DFT-LDA run on 4-layer GaS in the AbbA-BaaB-AbbA-BaaB stacking order, sites lettered from the bottom, anions in capitals (remark: not checked against measurements) finished: interlayer spacing between layers 1 and 2 from the bottom (nearest atomic planes) = 3.053 angstrom, interlayer spacing between layers 2 and 3 from the bottom (nearest atomic planes) = 3.050 angstrom, interlayer spacing between layers 3 and 4 from the bottom (nearest atomic planes) = 3.053 angstrom